First-principles data

crystal  space group  case  theory  mean atomic volume [Å³ per atom]
K2MgH3F  Immm  biaxial ε∥ = -1%, (001) plane  DFT-PBEsol  15.2